crystal	space group	case	theory	remark	result
LaPtPdIn (11-20) surface	P-6m2	9.2 Å thick	r2SCAN meta-GGA	-	mean nearest-neighbour (NN) spacing 2.802 angstrom; slab thickness between the outermost nuclei 7.102 angstrom; smallest interatomic separation 2.706 angstrom
SrGd2O4	Fd-3m	neutral Gd antisite on the Sr site (GdSr), supercell size: 28 atoms, reference: pure elements	SevenNet-l3i5 (machine-learned potential)	-	formation energy -0.29 eV
HfZr2N	Immm	-	v2-sregTM	-	N(E) within ~0.2 eV of E_F 0.532 states/eV per atom; Fermi velocity averaged over the Fermi surface 3.768 10⁵ m/s
SrNiCu2	R3m	neutral Ni vacancy (VNi), 32 atoms/cell	r2SCAN meta-GGA	-	mean radial displacement of the defect's first coordination shell (positive outward) 0.020 angstrom; max. displacement of host atoms 0.189 angstrom
ZrAuZn2	F-43m	Ni replacing Zn (NiZn) (next to 4 Au and 4 Zn), sublattice concentration 1/16	BEEF-vdW	doubtful: it includes the strain energy of another functional's geometry	substitution energy E_sub -0.20 eV
Al6P3As2Sb	Pm	Pb replacing Al (PbAl) (site 6 of 6), sublattice concentration 1/12	DFT-LDA	doubtful	total spin moment per cell 0.000 Bohr magnetons; largest single-site spin moment (m_max) 0.000 Bohr magnetons
BaIrO3	C2/c	Sc replacing Ba (ScBa) (10-fold site), sublattice concentration 1/6	TM	doubtful: it includes the strain energy of another functional's geometry	substitution energy E_sub -0.02 eV
Ca2AlGeP	P-1	In substituting for Al, 1 in 6	PET-MAD-S 1.6 (machine-learned potential)	-	substitution energy E_sub 0.56 eV
MoNi5	P-62m	-	r2SCAN meta-GGA	-	length of lattice vector a 4.363 angstrom; unit cell dimension c 4.067 angstrom
GaAlSe3	R3c	-	GGA-PBEsol	-	ΔE_f -0.62 eV per atom
Nb2V3W3	Cmmm	-	HSE06 hybrid DFT	-	volume 15.3 Å³/atom
Hf2PdGe2	P4/mbm	(100) surface, 9.8 Å film	DFT-LDA	-	workfunction 3.90 eV
TiMo2S3Se3	Cm	sheet, 1 layer	HSE06+D3	doubtful	ionisation energy 6.28 eV
Ag2TlAsS4	I222	-	GGA-PBEsol	doubtful	average ε_∞ 8.903; long-wavelength index of refraction (isotropic average) 2.984
LaPtNi4	Cmmm	-	r2SCAN meta-GGA	-	magnetic moment per atom 0.29 μB per atom
Sc2PtSn	-	(110) thin film, thickness: approx. 9 Å, indexing: ordered cell, substitution: Hf for outermost Sc	GGA-PBEsol	-	N(E) within ~0.2 eV of E_F 0.985 states/eV per atom
ZnSiO3	Pnma	-	HSE06 hybrid DFT	-	calculated bandgap 5.90 eV
AuAg2Sn4	C2/m	(001) surface, 11.0 Å film	r2SCAN meta-GGA	-	surface formation energy 0.60 J/m²
AuCuAlInTe4	C2	-	r2SCAN meta-GGA	-	volume 30.2 Å³/atom
VNb2TaO8	P2/m	Fe substituting for Nb, 1 in 4	TM	doubtful: it includes the strain energy of another functional's geometry	substitution energy E_sub 2.09 eV
Mg4RhNi (110) surface	P4/mmm	4.4 Å thick	GGA-PBEsol	-	calculated bandgap 0.00 eV
LaYO2	R-3m	-	HSE06 hybrid DFT	-	calculated bandgap 0.00 eV
MgMnBi2S4Cl2	C2/m	neutral Cl vacancy, 30-atom cell, from the pure elements	r2SCAN+rVV10	not the ground state	formation energy 3.95 eV
rocksalt ScSe	-	Mo replacing Sc (MoSc), sublattice concentration 1/16	GGA-PBEsol	doubtful	substitution energy E_sub 3.67 eV